Within r2SCAN meta-GGA, Au5 Ba5 Zn2 (C2/m) is found to have an average net Bader charge per Ba atom of 1.24 e, an average net Bader charge per Au atom of -1.20 e and an average net Bader charge per Zn atom of -0.09 e.
Ga1 In3 Ir1 Sr1 (Pmma) was studied in r2SCAN meta-GGA, where its average net Bader charge per Sr atom equals 1.34 e, its average net Bader charge per Ir atom equals -1.47 e, its average net Bader charge per In atom equals -0.05 e and its average net Bader charge per Ga atom equals 0.28 e.
Within r2SCAN meta-GGA, Au3 Ba2 In2 (C2/m) is found to have an average net Bader charge per Ba atom of 1.32 e, an average net Bader charge per Au atom of -1.12 e and an average net Bader charge per In atom of 0.37 e.
Within r2SCAN meta-GGA, ordered BaIn1.5Al2.5 (P-4m2) is found to have an average net Bader charge per Ba atom of 1.20 e, an average net Bader charge per In atom of -0.65 e and an average net Bader charge per Al atom of -0.09 e.